Computed values

crystal, space group, functional, remark, "piezoelectric polarisation per unit strain, e11 [C/m2]", "piezoelectric polarisation per unit strain, e12 [C/m2]", "piezoelectric polarisation per unit strain, e13 [C/m2]", "piezoelectric polarisation per unit strain, e15 [C/m2]", "piezoelectric polarisation per unit strain, e24 [C/m2]", "piezoelectric polarisation per unit strain, e26 [C/m2]"
LaGaSe2, Cm, r²SCAN+rVV10 and r²SCAN, signs depend on the cell's orientation, 0.00, -0.06, -0.07, 0.11, -0.34, 0.01